Computed values

r2SCAN predicts that a Zn atom (bonded to 3 O and 1 H; to 5 O without the defect; 1.73 Å from the defect) at an O vacancy holding one H (charge -1; as H on metal; the missing O was bonded to 4 Zn; nearest metals Zn at 1.7 Å, Zn at 1.7 Å, Zn at 1.9 Å, Zn at 2.3 Å and Zn at 3.2 Å) in amorphous In-Zn oxide (In:Zn = 1:2) (remark: such values missed their lab check; a learned potential made the glass; it may ionize in a larger cell; metals trap two of the electrons, and in HSE06 such forms are almost never as stable as charge +1; the sign means little, as η is near 1) has a quadrupole coupling C_Q of ⁶⁷Zn of -16.2 MHz and a field-gradient asymmetry η of 0.94.

r2SCAN gives a Zn atom (neighbours O at 1.90, 1.97 and 1.99 Å; H at 1.66 Å; nearest metal Zn at 2.63 Å; 1.66 Å from the defect) at an O vacancy holding one H (charge +1; as H on metal; the missing O was bonded to 2 In and 2 Zn; nearest metals Zn at 1.8 Å, In at 2.2 Å, In at 2.2 Å, Zn at 2.9 Å and Zn at 3.5 Å) in amorphous In-Ga-Zn oxide (In:Ga:Zn = 5:1:3) (remark: such values missed their lab check; a learned potential made the glass) a quadrupole coupling C_Q of ⁶⁷Zn of -16.4 MHz and a field-gradient asymmetry η of 0.26.

HSE06 on r2SCAN geometries predicts that a Zn atom (bonded to 4 O; 3.53 Å from the defect) at an O vacancy holding one H (charge -1; as H on metal; the missing O was bonded to 2 In and 2 Zn; nearest metals In at 2.0 Å, Zn at 2.0 Å, In at 2.1 Å, Zn at 2.3 Å and Ga at 3.4 Å) in a-In–Ga–Zn–O with cation ratio In:Ga:Zn = 2:1:2 (remark: such values missed their lab check; a learned potential made the glass; it may ionize in a larger cell; metals trap two of the electrons, and in HSE06 such forms are almost never as stable as charge +1) has a quadrupole coupling C_Q of ⁶⁷Zn of -9.6 MHz.

r2SCAN gives a Zn atom (bonded to 4 O at 1.94 to 2.02 Å) in a-In–Ga–Zn–O with cation ratio In:Ga:Zn = 3:2:1 (defect-free quenched configuration #7) (remark: such values missed their lab check; a learned potential made the glass) a quadrupole coupling C_Q of ⁶⁷Zn of 13.4 MHz and a field-gradient asymmetry η of 0.88.

HSE06 on r2SCAN geometries predicts that a Zn atom (bonded to 4 O at 1.95 to 1.99 Å) in amorphous ternary oxide containing gallium and zinc in a mole ratio of 1 to 5 (defect-free quenched configuration #3) (remark: such values missed their lab check; a learned potential made the glass) has a quadrupole coupling C_Q of ⁶⁷Zn of 7.4 MHz.

LAK on r2SCAN geometries predicts that a Zn atom (bonded to 4 O; 3.31 Å from the defect) at an O vacancy holding one H (charge +1; as H on metal; the missing O was bonded to 1 In and 3 Zn; nearest metals Zn at 1.8 Å, Zn at 2.0 Å, In at 2.4 Å, Zn at 2.5 Å and Zn at 3.0 Å) in amorphous ternary oxide containing indium and zinc in a mole ratio of 1 to 3 (remark: such values missed their lab check; a learned potential made the glass) has a quadrupole coupling C_Q of ⁶⁷Zn of 17.9 MHz.

r2SCAN predicts that a Zn atom (with a share of the trapped electrons; neighbours O at 1.95, 1.98 and 2.05 Å; nearest metal In at 2.64 Å; 1.61 Å from the defect) at an O vacancy (charge 0; the missing O was bonded to 3 In and 1 Zn; nearest metals Zn at 1.6 Å, In at 2.0 Å, In at 2.0 Å, In at 2.9 Å and In at 3.1 Å) in amorphous In-Zn oxide (In:Zn = 1:1) (remark: such values missed their lab check; a learned potential made the glass) has a quadrupole coupling C_Q of ⁶⁷Zn of 10.9 MHz and a field-gradient asymmetry η of 0.72.

r2SCAN predicts that a Zn atom (bonded to 4 O; 2.63 Å from the defect) at interstitial H (charge +1; as a hydroxyl; nearest metals Ga at 2.6 Å, Zn at 2.6 Å, In at 2.7 Å, In at 2.7 Å and In at 2.7 Å) in a-In–Ga–Zn–O with cation ratio In:Ga:Zn = 2:3:1 (remark: such values missed their lab check; a learned potential made the glass; the structure isn't a minimum in HSE06; includes a lasting rearrangement of the glass; the sign means little, as η is near 1) has a quadrupole coupling C_Q of ⁶⁷Zn of -33.8 MHz and a field-gradient asymmetry η of 0.93.

LAK on r2SCAN geometries gives a Zn atom (bonded to 4 O; 3.45 Å from the defect) at an O vacancy holding one H (charge +1; as H on metal; the missing O was bonded to 2 Ga and 1 Zn; nearest metals Ga at 1.8 Å, Ga at 2.7 Å, Zn at 3.0 Å, Zn at 3.5 Å and Ga at 3.6 Å) in amorphous ternary oxide containing gallium and zinc in a mole ratio of 1 to 1 (remark: such values missed their lab check; a learned potential made the glass) a quadrupole coupling C_Q of ⁶⁷Zn of 16.8 MHz.

r2SCAN predicts that a Zn atom (bonded to 4 O; 3.44 Å from the defect) at an O vacancy with one H 2.2 Å away (charge -1; as H on metal; the missing O was bonded to 2 Ga and 1 Zn; the metals nearest to the vacant site are Ga at 1.6 Å, Ga at 1.6 Å, Zn at 2.1 Å, Ga at 3.2 Å and Zn at 3.4 Å) in a-InGaZnO$_{4}$ cooled at a rate of 3 × 10¹² K/s (remark: such values missed their lab check; a learned potential made the glass; metals trap two of the electrons, and in HSE06 such forms are almost never as stable as charge +1) has a quadrupole coupling C_Q of ⁶⁷Zn of -18.3 MHz and a field-gradient asymmetry η of 0.70.

HSE06 on r2SCAN geometries predicts that a Zn atom (bonded to 4 O; 2.81 Å from the defect) at interstitial H (charge +1; as a hydroxyl; nearest metals In at 2.4 Å, Zn at 2.4 Å, Zn at 2.5 Å, Zn at 2.6 Å and Zn at 2.7 Å) in a-In–Ga–Zn–O with cation ratio In:Ga:Zn = 2:1:3 (remark: such values missed their lab check; a learned potential made the glass) has a quadrupole coupling C_Q of ⁶⁷Zn of 23.4 MHz.

r2SCAN predicts that a Zn atom (bonded to 4 O; 2.72 Å from the defect) at an O vacancy (charge 0; the missing O was bonded to 1 Ga and 3 Zn; nearest metals Ga at 1.6 Å, Zn at 1.7 Å, Zn at 1.8 Å, Zn at 2.7 Å and Zn at 3.0 Å) in a-In–Ga–Zn–O with cation ratio In:Ga:Zn = 1:3:6 (remark: such values missed their lab check; a learned potential made the glass) has a quadrupole coupling C_Q of ⁶⁷Zn of 27.3 MHz and a field-gradient asymmetry η of 0.69.